According to DFT-r2SCAN, ZrTi5Ru4 in P4/mmm has a volume of 15 Å³/atom.
According to r2SCAN+rVV10, Cs2CoNbS4 in P-1 has an electron mass (along [110]) of 1.2 m_e, an electron mass (at 21° from [1−10]) of 3.3 m_e and an electron mass (at 2° from the normal to the ab plane) of 22 m_e.
At the DFT-r2SCAN level, Rh7Sb in Fm-3m shows a calculated band gap of 0.0 eV.
At the r2SCAN+rVV10 level, AlReCl8 in Cmcm shows an energy above hull of 29 meV/atom, a cohesive energy of 3.45 eV/atom, a density of 3.20 g/cm³ and a formation energy with spin-orbit coupling of -1.225 eV/atom.
According to DFT-r2SCAN, Na(N2H4)2(BH4) in Cc has an electron density of states mass of 2.3 m_e, an effective density of conduction states at 300 K of 8.5e+19 per cm³, a distance to the next conduction band of 0.22 eV, a hole mass of 11 m_e, a hole density of states mass of 13 m_e and an effective density of valence states at 300 K of 1.2e+21 per cm³.
At the r2SCAN shifted to the HSE06 gap level, KYSiS4 in P2_1 shows an onset of direct absorption at 1 per μm of 4.12 eV, a calculated onset above band gap of 0.25 eV, an onset of direct absorption at 10 per μm of 4.53 eV, a direct absorption at 589 nm of 0.00 per μm and an efficiency of an ideal solar cell 0.5 μm thick by direct absorption of 0.0 %.
At the DFT-r2SCAN level, TaNbMoMn in F-43m shows a reflectance (450 nm) of 60 %, a reflectance (550 nm) of 56 %, a reflectance (633 nm) of 54 % and a reflectance (650 nm) of 54 %.
At the DFT-r2SCAN level, CoIn5 in I4/mcm shows an energy of formation of 0.0 eV/atom.
According to r2SCAN+rVV10, C18H10F2N2O4 in P2_1/c has an energy of formation of -0.3 eV/atom.
According to DFT-r2SCAN, γ''-NbNi3 in I4/mmm has a states at the Fermi level per eV per atom of its element (Nb 4d) of 0.52 and a states at the Fermi level per eV per atom of its element (Ni 3d) of 0.25.
According to r2SCAN+U, NiPdF6 in R-3 has an electron density of states mass of 8.3 m_e, an effective density of conduction states at 300 K of 6e+20 per cm³, a distance to the next conduction band of its spin of 0.10 eV, a distance to the conduction bottom of the other spin of 0.07 eV, a hole mass of 4.8 m_e and a hole density of states mass of 8.5 m_e.
At the r2SCAN shifted to the HSE06 gap level, TlGeBrF6 in P1 shows a calculated onset above band gap of 0.23 eV, an onset of direct absorption at 10 per μm of 3.32 eV, a direct absorption at 589 nm of 0.00 per μm and an efficiency of an ideal solar cell 0.5 μm thick by direct absorption of 13.2 %.